Calculated properties

FeTaSe3 in C2/m; r²SCAN+rVV10; density: 6.99 g/cm³; energy above competing phases: 19 meV/atom; cohesive energy: 4.97 eV/atom; states at Fermi level: 0.11 per eV per atom